CaMoO4 (I41/a): theory against experiment

### C11
| source | value | notes |
|---|---|---|
| LDA | 165.3 GPa | calculated |
| PET-OMat-S+D3(BJ) (machine-learned potential) | 138 GPa | calculated |
| expt. | 144 GPa | single crystal, 293 K |
| expt. | 144.7 GPa | single crystal |

### C33
| source | value | notes |
|---|---|---|
| LDA | 145.6 GPa | calculated |
| PET-OMat-S+D3(BJ) (machine-learned potential) | 122.8 GPa | calculated |
| expt. | 126 GPa | single crystal, 293 K |
| expt. | 126.5 GPa | tetragonal, single crystal, 298 K |

### Lattice constant c
| source | value | notes |
|---|---|---|
| LDA | 11.06 Å | calculated |
| expt. | 11.43 Å | scheelite, 298 K, X-ray diffraction |